Computed values

1. regular-density glassy SiO2 (structure created by bond switching), one H2 molecule, at one cell's bottleneck, in a ring of 9 Si and 9 O atoms, centred 2.13 Å from the nearest atom of the undisturbed glass, closest contact H to O 2.24 Å: r²SCAN on r²SCAN+rVV10 geometries (remark: the same calculation in r2SCAN+rVV10 missed its lab check on average over such films; the glass is a bond-switching model) percolation barrier for permeation through the glass, measured from the free gas 0.50 eV, bottleneck energy of the easiest diffusion path through the glass, relative to the most stable site 0.54 eV